First-principles data

| compound | space group | theory | remark | result |
|---|---|---|---|---|
| ordered PtGe0.25Si0.75 | R3m | PET-OMat-S (machine-learned potential) | without LO-TO splitting | highest optical phonon frequency at Γ 308 cm^-1 |
| rocksalt ScN | - | PBEsol | - | VRH shear modulus G 165.7 GPa; aggregate Young's modulus Y (VRH) 394.7 GPa; C11 426.7 GPa; C12 106.4 GPa; C44 169.4 GPa; Poisson's ratio (Hill) 0.191 |